## MgBe₂S₃ [Imm2, #44]
HSE06 results
theoretical minimum vertical gap between the valence and conduction bands: 4.14 eV
ρ_calc: 2.29 g/cm³
energy above the convex hull of competing phases: 62 meV atom⁻¹

## TiWO₅ [I4, #79]
r2SCAN+U results
theoretical minimum vertical gap between the valence and conduction bands: 2.35 eV
theoretical band-gap energy (incl. SOC): 2.20 eV

## Bi₆IrO₁₂ [R3̄, #148]
HSE06 results
theoretical minimum vertical gap between the valence and conduction bands: 1.57 eV
theoretical band-gap energy (incl. SOC): 1.36 eV

## Hg₃Cd₅As₄Br₄ [Pmm2, #25]
HSE06 results
theoretical minimum vertical gap between the valence and conduction bands: 1.91 eV

## HgGa₂Te₄ [P2₁2₁2₁, #19]
HSE06 results
theoretical minimum vertical gap between the valence and conduction bands: 1.23 eV

## BePtO₃ [R3̄c, #167]
HSE06 results
theoretical minimum vertical gap between the valence and conduction bands: 2.62 eV

## K₂ZnSiS₄ [Fddd, #70]
HSE06 results
theoretical minimum vertical gap between the valence and conduction bands: 4.04 eV
ρ_calc: 2.26 g/cm³
energy above the convex hull of competing phases: 53 meV atom⁻¹

## GeSe2 [I41/acd]
HSE06+D3 results
theoretical minimum vertical gap between the valence and conduction bands: 2.31 eV
theoretical band-gap energy (incl. SOC): 2.17 eV
ρ_calc: 4.93 g/cm³
energy above the convex hull of competing phases: 6 meV atom⁻¹
experiment: GeSe2 (P21/c): band gap 2.5 eV (crystalline); GeSe2 (amorphous): optical gap 2.18 eV (298 K, Tauc gap), density 4.22 g/cm³

## RbMoSbO₆ [Ima2, #46]
HSE06 results
theoretical minimum vertical gap between the valence and conduction bands: 3.95 eV

## KBaHgAs [F-43m]
HSE06 results
theoretical minimum vertical gap between the valence and conduction bands: 1.55 eV

## Be₅Si₂N₆ [Pmma, #51]
HSE06 results
theoretical minimum vertical gap between the valence and conduction bands: 4.34 eV
ρ_calc: 3.12 g/cm³
energy above the convex hull of competing phases: 32 meV atom⁻¹

## Ba₃Ti₃O₆(BO₃)₂ [P6̄2m, #189]
HSE06 results
theoretical minimum vertical gap between the valence and conduction bands: 4.18 eV
ρ_calc: 5.03 g/cm³
energy above the convex hull of competing phases: 21 meV atom⁻¹